Calculated properties

Task: estimate the MACE-MPA-0+D3(BJ) (machine-learned potential) result for Hg2Mg4S3Se3 (P3m1).
Answer: lowest optical phonon frequency at Γ (imaginary shown as negative) 17.35 1/cm

Q: What does r²SCAN+D3(BJ) give for C2H3AuClN (P21/m) (at 0.5 GPa)?
A: The lowest optical phonon frequency at Γ (imaginary shown as negative) is 26.69 1/cm.

Q: What does PET-MAD-S 1.6 (machine-learned potential) give for NbW5 (P4/mmm)?
A: The lowest optical phonon frequency at Γ (imaginary shown as negative) is 81.97 1/cm.

Task: estimate the DFT-PBEsol result for CuSe6Y3 (P-1).
Answer: lowest optical phonon frequency at Γ (imaginary shown as negative) -25.14 1/cm

Task: estimate the PET-MAD-S 1.6 (machine-learned potential) result for Zr5N4 (R-3m).
Answer: lowest optical phonon frequency at Γ (imaginary shown as negative) 76.54 1/cm

Q: What does PET-OMat-S (machine-learned potential) give for AlIrLu (P-62m)?
A: The lowest optical phonon frequency at Γ (imaginary shown as negative) is 78.00 1/cm.

Q: What does DFT-HSE06 give for NiPt2Ta (Pmmn)?
A: The lowest optical phonon frequency at Γ (imaginary shown as negative) is 92.08 1/cm.

Q: What does DFT-PBEsol give for BaCaPCl (R3m)?
A: The lowest optical phonon frequency at Γ (imaginary shown as negative) is 88.01 1/cm, the direction-averaged optical dielectric constant is 5.900 and the long-wavelength refractive index n∞ averaged over polarisation directions is 2.429.

Task: estimate the SevenNet-0 (machine-learned potential) result for CoPt3V4 (P4/mmm).
Answer: lowest optical phonon frequency at Γ (imaginary shown as negative) 11.09 1/cm

Task: estimate the DFT-PBEsol result for Ba2VO4 (I4/mmm).
Answer: lowest optical phonon frequency at Γ (imaginary shown as negative) 101.0 1/cm

Q: What does DFT-PBEsol give for BaFI (P4/nmm) (constrained to the BaFBr lattice)?
A: The lowest optical phonon frequency at Γ (imaginary shown as negative) is 75.37 1/cm, the direction-averaged optical dielectric constant is 4.224, the long-wavelength refractive index n∞ averaged over polarisation directions is 2.055 and the Δn (ne − no) is -0.055.

Task: estimate the optB88-vdW result for Ti2MoPd (P4/mmm).
Answer: lowest optical phonon frequency at Γ (imaginary shown as negative) 106.3 1/cm

Task: estimate the DFT-r2SCAN result for Al2Co2FeRuTi2 (P-4m2).
Answer: lowest optical phonon frequency at Γ (imaginary shown as negative) 201.7 1/cm

Q: What does MACE-MPA-0 (machine-learned potential) give for HfMo3N6Ti2 (P3m1)?
A: The lowest optical phonon frequency at Γ (imaginary shown as negative) is 64.72 1/cm.

Task: estimate the DFT-PBEsol result for dhcp Al (P63/mmc) (+2.25% biaxial strain in the (0001) plane, other dimensions held).
Answer: lowest optical phonon frequency at Γ (imaginary shown as negative) 79.89 1/cm

Q: What does DFT-PBEsol give for Pt2AgIn4 (R-3m)?
A: The lowest optical phonon frequency at Γ (imaginary shown as negative) is 53.31 1/cm.

Q: What does SevenNet-0 (machine-learned potential) give for Ge2Nb3SiV3 (P-62m)?
A: The lowest optical phonon frequency at Γ (imaginary shown as negative) is 106.5 1/cm.

Task: estimate the HISS result for Pt3Ta (Fm-3m).
Answer: lowest optical phonon frequency at Γ (imaginary shown as negative) 86.52 1/cm

Q: What does SevenNet-0+D3(BJ) (machine-learned potential) give for CdCs2Te2 (Ibam)?
A: The lowest optical phonon frequency at Γ (imaginary shown as negative) is 34.80 1/cm.

Q: What does PET-OMat-S (machine-learned potential) give for PbSnTe4Zn2 (Pmmm)?
A: The lowest optical phonon frequency at Γ (imaginary shown as negative) is -75.19 1/cm.

Q: What does HSE06+D3(BJ) give for Zr3Se2Te4 (P-3m1)?
A: The lowest optical phonon frequency at Γ (imaginary shown as negative) is 29.63 1/cm.

Task: estimate the PET-OMat-S (machine-learned potential) result for Al3NP2 (P3m1).
Answer: lowest optical phonon frequency at Γ (imaginary shown as negative) 90.01 1/cm

Q: What does MACE-MPA-0 (machine-learned potential) give for TiTaCr (Imma)?
A: The lowest optical phonon frequency at Γ (imaginary shown as negative) is 83.88 1/cm.

Q: What does DFT (LDA) give for CdHgPb2Se4 (I-42m)?
A: The lowest optical phonon frequency at Γ (imaginary shown as negative) is 14.40 1/cm.